Computed values

transition-state theory with Eckart tunneling on CCSD(T)//ωB97X-D3(BJ) predicts that vapor-phase HF addition to WOCl4 producing W(OH)Cl4F (remark: not checked against measurements; may be far slower at low pressure; its basis overbinds saddles with such heavy atoms, so the barrier is probably too low) has a log10 rate constant (cm3 molecule-1 s-1, 100 °C, high-P limit) of -26.0, a log10 rate constant (cm3 molecule-1 s-1, 200 °C, high-P limit) of -23.4, a log10 rate constant (cm3 molecule-1 s-1, 300 °C, high-P limit) of -21.6 and a log10 rate constant (cm3 molecule-1 s-1, 400 °C, high-P limit) of -20.3.
r2SCAN meta-GGA gives cubic ScN in Fm-3m (under uniaxial tension along [110], all other stress components relaxed) (remark: past the first instability in r2SCAN) an E_strain at tensile strain ε = 22.5% of 456.6 meV per atom, an E_strain at tensile strain ε = 25% of 535.1 meV per atom, an E_strain at tensile strain ε = 27.5% of 614.7 meV per atom, an E_strain at tensile strain ε = 30% of 694.9 meV per atom, an E_strain at tensile strain ε = 32.5% of 774.9 meV per atom and an E_strain at tensile strain ε = 35% of 854.4 meV per atom.
rev-vdW-DF2 predicts that Si2H6* → SiH3SiH2* + H* on Si-terminated NbSi2(10-12) with 13.7 Si/nm² preadsorbed (simulation cell of 1.53 nm² in the surface plane) (remark: the layer has a lower arrangement that the search missed) has a breaking Si-H bond distance at the TS of 1.78 angstrom, an abs(ν_imag) at the TS, rigid slab of 96 1/cm, a net Bader charge of the adsorbate at the transition state of -0.25 e and a ΔE_ZPE‡ for the forward reaction of -0.06 eV.
r2SCAN-D4//ωB97X-D3(BJ) gives the gas-phase ligand exchange Ni(CH2CHCH2)Cp + In(CH3)3 → Ni(CH3)Cp + In(CH2CHCH2)(CH3)2 (remark: not checked against measurements) a ΔH_rxn at 298 K of 142.7 kJ mol⁻¹.
ωB97M-V//ωB97X-D3(BJ) predicts that the gas-phase ligand-exchange reaction Pt(acac)2 + SiH2I2 → Pt(acac)I + SiH2IOC(CH3)(CHC(CH3)(O)) (acac: acetylacetonate) has a κ_Eck at 100 °C for the highest-lying TS of 1, a κ_Eck at 200 °C for the highest-lying TS of 1, a κ_Eck at 300 °C for the highest-lying TS of 1 and a κ_Eck at 400 °C for the highest-lying TS of 1.
r2SCAN+rVV10 predicts that the etch step (*O)2SiF2 + H2O(g) → (*O)SiF2(OH) + *OH (H2O breaking the Si-O back bond; once the site has reacted with 1 HF) on SiO2 (amorphous, F coverage 4.1 nm⁻²) (cleavage of the 1.60 Å bond of the Si initially coordinated by F at 1.56 and 1.57 Å and O at 1.60 and 1.60 Å, cell area 1.45 nm²) (remark: one patch of a glass that a learned potential made; one site of one small amorphous model; the surface is metastable, as it has a lower form) has a ZPE correction to the activation energy from the adsorbed state of -0.09 eV, a change in zero-point energy from the separated reactants to the transition state of 0.00 eV, a ΔE_ZPE of adsorption into the pre-reaction state of 0.09 eV and a ZPE correction to the reaction energy (separated reactants → product) of 0.09 eV.
r2SCAN+rVV10 predicts that an isolated Pd adatom at the A-type step (square microfacet) of Zn(0001) (remark: the adatom is metastable, as it's lower once it enters or rearranges the surface) has a first-neighbor distance to Zn at the foot of the step of 2.49 angstrom, a net Bader charge at the bottom of the step of -0.48 e and a magnitude of the Hirshfeld-partitioned spin moment at the step foot of 0.00 μ_B.
harmonic transition-state theory on r2SCAN+rVV10//rev-vdW-DF2 predicts that the reaction TiF4* → TiF3* + F* on Al-terminated γ-TiAl(110) precovered with 3.7 CH3CH(CH2)CH3 per nm² (1.37 nm² cell) (remark: the same calculation in rev-vdW-DF2 missed its lab check on clean surfaces' barriers; the surface itself rearranges; may include a further rebuilding of the surface; the slab's lower magnetic state isn't used; may be too fast, as any rise to the separated fragments isn't counted) has a log10 of the forward rate constant in s⁻¹ at 200 °C of 3.6, a log10 of the forward rate constant in s⁻¹ at 300 °C of 5.2 and a log10 of the forward rate constant in s⁻¹ at 400 °C of 6.4.
harmonic transition-state theory on rev-vdW-DF2 gives the reaction Rh(CH2CHCH2)(CO)2* → Rh(CH2CCH2)(CO)2* + H* on Si-terminated MnP-type RhSi(011) (axes b < a < c) precovered with 3.8 CH2CHCH2 per nm² (1.58 nm² cell) (remark: this method missed its lab check on clean surfaces' barriers; the layer has a lower arrangement that the search missed; the surface itself rearranges; the barrier may be too low, as DFT didn't follow the whole path; may be too fast, as any rise to the separated fragments isn't counted) a log10 of the forward rate constant in s⁻¹ at 200 °C of -0.6, a log10 of the forward rate constant in s⁻¹ at 300 °C of 2.0 and a log10 of the forward rate constant in s⁻¹ at 400 °C of 3.8.
r2SCAN meta-GGA gives the recoil ejection of MoCl2 from the surface of Cl/Mo(110) at a coverage of 4.8 atoms/nm² (kick along the outward normal to the group MoCl2 as a whole with ligands that it shared with its neighbours, which has 10 Mo-Mo and 4 Cl-Mo bonds to the surface and whose Mo lies 1.82 Å below the highest atom, 0.84 nm² cell at 0 K) (remark: this method missed its lab check on differences between elements' cohesive energies) a rigid separation energy of neutral MoCl2 from the surface (no atoms relaxed) of 10.20 eV.
r2SCAN on HSE06 geometries gives the N_{O}–Si_{Hf} complex in orthorhombic HfO2 in Pca21 (charge 0, spin 1/2, on the O site with 3 Hf at a mean 2.10 Å, about C1 symmetry, nucleus: Hf with 6 O at 2.11 to 2.29 Å and 1 N at 2.29 Å, 2.29 Å from the atom with the most spin) (remark: this charge is never the stable one; the electron may be partly the host's own) a local spin population from Voronoi analysis of -0.009 electrons.
RPBE on rescaled rev-vdW-DF2 geometries predicts that interstitially dissolved B in the subsurface region of NiSi(010) terminated by Ni and Si (cell convention b < a < c, B, 1.7 nm⁻², most stable site with depth d ≤ 2.15 Å) (remark: the same calculation in rev-vdW-DF2 missed its lab check on pure metals; a host atom moved far off its site; metastable, as a structure with a displaced host atom lies over 1 eV lower) has a ΔE_abs for BH3(g) → B(abs) + 3/2 H2(g) (negative if exothermic) of 0.54 eV and a relative energy (on-surface boron taken as zero) of 0.78 eV.